When a two-dimensional structure of monoclinic Hf1 Se3 Sn1 [P2$_1$/m] (1-layer) is calculated with r²SCAN+rVV10, the average distance from each atom to its closest neighbor is 2.676 Å, the vertical height h between the lowest and highest atoms is 6.526 Å, the lattice parameter along the a axis is 3.829 Å and the b is 7.379 Å.
When substitutional Se on the Ge site (Se$_{Ge}$) (6-fold site) in titanite-type CaGe$_2$O$_5$ [C2/c] (1/8 substitution) is calculated with r²SCAN, the ΔE$_{sub}$ is 5.02 eV.
We ran LDA on tetragonal Co4 Fe1 [I4/m] and found that its electronic DOS in a window of about ±0.2 eV centered on the Fermi energy is 1.346 states/eV per atom, its spin polarization near E$_F$ is -78.00 % and its highest spin magnetic moment among all atomic sites is 2.628 μB.
When CdIn2O4 [I41/amd] is calculated with LDA, the calculated largest E$_g$ near the Fermi energy is 0.896 eV and the calculated energy gap between occupied and unoccupied states is 0.896 eV.
We ran HSE on the (100) face of orthorhombic As3 Ga1 In2 [Cmc2$_1$] (8.2 Å thick) and found that its conduction band minimum below the vacuum level is 3.67 eV.
When monoclinic Ag7 Au2 Cu1 [Pm] is calculated with HSE, the electronic DOS in a window of about ±0.4 eV centered on the Fermi energy is 0.215 states/eV per atom.
We ran HISS on tetragonal Ag1 Hf1 Zr4 [P4/mmm] and found that its calculated VBM–CBM gap is 0.00 eV.
We ran r²SCAN on substitutional C on the N site (C$_{N}$) (site 2 of 6) in trigonal ordered Zr$_{0.5}$Ti$_{0.5}$N [P3m1] (5.56% C doping) and found that its electronic DOS in a window of about ±0.4 eV centered on the Fermi energy is 0.350 states/eV per atom.
We ran GGA-PBEsol on orthorhombic Fe5 Ga1 [Cmmm] and found that its wavenumber of the lowest-lying optical phonon at the Brillouin zone centre (negative if imaginary) is 98.55 1/cm.
When trigonal C2 P2 Ti1 V3 [P3m1] is calculated with PET-MAD-S 1.6 (machine-learned potential), the C$_{44}$ is 201.1 GPa, the Hill-averaged Poisson ratio is 0.218, the longitudinal wave velocity of the polycrystalline aggregate is 8.821 km s⁻¹, the transverse wave speed c$_T$ in a polycrystalline solid is 5.298 km s⁻¹ and the Debye temperature derived from elastic moduli is 775.0 K.
We ran HSE on substitutional Ir on the Sn site (Ir$_{Sn}$) in tetragonal strontium orthostannate (Sr$_2$SnO$_4$) [P4$_2$/ncm] (1/4 substitution) and found that its lattice parameter along the a axis is 5.733 Å, its cell parameter along the c axis is 12.43 Å, its mean dopant–neighbour distance over the 6 closest atoms is 2.011 Å and its relative change in mean atomic volume is -1.627 %.
When As substituting for Ir in IrO2 [Pa-3] (1 in 16) is calculated with r²SCAN, the lattice parameter along the a axis is 4.873 Å, the mean dopant–neighbour distance over the 6 closest atoms is 1.909 Å and the relative change in mean atomic volume is -0.471 %.
We ran LDA on Ge substituting for Al in AlSi2O6 [C222] (1 in 4) (remark: doubtful: it includes the strain energy of another functional's geometry) and found that its ΔE$_{sub}$ is 2.12 eV.
When the (110) face of tetragonal Au1 Sn4 [I4$_1$/a] (6.6 Å thick) is calculated with r²SCAN, the electronic DOS in a window of about ±0.2 eV centered on the Fermi energy is 0.456 states/eV per atom.
When tetragonal La1 O2 Te1 Y1 [I4mm] is calculated with GGA-PBEsol, the G$_H$ is 36.05 GPa, the Young's modulus (Voigt–Reuss–Hill average) is 93.94 GPa, the C$_{11}$ is 171.7 GPa, the C$_{12}$ is 43.84 GPa, the C$_{13}$ is 43.79 GPa and the C$_{33}$ is 118.7 GPa.
We ran HSE on triclinic Co3 Ge1 Ni1 Si3 Ti2 [P1] and found that its calculated VBM–CBM gap is 0.00 eV.
We ran HSE on the (100) face of tetragonal Cl4 Cs2 F2 Ge1 [I4/mmm] (3.5 Å thick) and found that its specific surface energy is 0.13 J/m².
When tetragonal Ga3 N1 P2 [I$\bar{4}$m2] is calculated with r²SCAN, the volume per atom is 17.0 A^3/atom.
We ran r²SCAN on Co4NiCu [R3] and found that its lattice parameter along the a axis is 4.287 Å and its cell parameter along the c axis is 12.23 Å.
When a two-dimensional structure of triclinic In2 S2 Se1 Si1 [P$\bar{1}$] (1-layer) is calculated with SCAN, the ionisation energy is 5.30 eV.
We ran optB88-vdW on substitutional Ti on the Hf site (Ti$_{Hf}$) in cubic Fe4 Hf1 Mo1 [F$\bar{4}$3m] (1/4 substitution) (remark: doubtful: it includes the strain energy of another functional's geometry) and found that its ΔE$_{sub}$ is 0.04 eV.
When the (001) face of orthorhombic Hf5 Ru6 Sn1 [Immm] (6.8 Å thick) is calculated with HSE, the electronic DOS in a window of about ±0.2 eV centered on the Fermi energy is 0.480 states/eV per atom.
We ran BEEF-vdW on the (100) surface of VRh [Cmmm] (14.4 Å film) and found that its electronic DOS in a window of about ±0.2 eV centered on the Fermi energy is 1.219 states/eV per atom.
We ran SevenNet-l3i5 (machine-learned potential) on the (100) face of tetragonal As1 Cs1 K2 O4 [I$\bar{4}$2m] (12.7 Å thick) and found that its specific surface energy is 0.28 J/m².
When tetragonal Mg2 Sc1 Zn1 [P4mm] is calculated with GGA-PBEsol, the ΔE$_f$ is -0.13 eV atom⁻¹.
When a two-dimensional structure of orthorhombic titanium trisulfide (TiS$_3$) [Cmcm] (3-layer-thick film) is calculated with HSE06+D3, the average distance from each atom to its closest neighbor is 2.227 Å, the vertical height h between the lowest and highest atoms is 23.70 Å and the average interlayer spacing is 9.033 Å.
When orthorhombic Al1 Co5 Pt1 W1 [Amm2] is calculated with optPBE-vdW, the electronic DOS in a window of about ±0.4 eV centered on the Fermi energy is 1.142 states/eV per atom, the spin polarization near E$_F$ is -31.18 % and the highest spin magnetic moment among all atomic sites is 1.108 μB.
When substitutional Ga on the Ti site (Ga$_{Ti}$) (site 1 of 2) in orthorhombic Ge1 O4 Ti1 [Pmmm] (1/8 substitution) is calculated with GGA-PBEsol, the ΔE$_{sub}$ is 5.43 eV.
We ran optB88-vdW on the (010) face of orthorhombic Ge2 Ir1 Pd1 [Pmn2$_1$] (11.1 Å thick) and found that its electronic DOS in a window of about ±0.2 eV centered on the Fermi energy is 0.465 states/eV per atom.
When the (010) face of monoclinic Cu1 Ga1 Se3 Zn1 [Cm] (4.0 Å thick) is calculated with LDA, the conduction band minimum below the vacuum level is 3.67 eV.
When substitutional Na on the Nb site (Na$_{Nb}$) in cubic Co2 Nb1 [Fd$\bar{3}$m] (1/8 substitution) is calculated with HSE (remark: doubtful), the net spin magnetisation per cell is 31.56 μB.
When a neutral Mg-on-Ta antisite (Mg$_{Ta}$) in rhombohedral Mg4 Mn1 N8 Ta3 [R$\bar{3}$m] (32 atoms per supercell) is calculated with HSE, the electronic DOS in a window of about ±0.4 eV centered on the Fermi energy is 0.089 states/eV per atom, the spin polarization near E$_F$ is 35.34 %, the net spin magnetisation per cell is 8.611 μB and the highest spin magnetic moment among all atomic sites is 4.229 μB.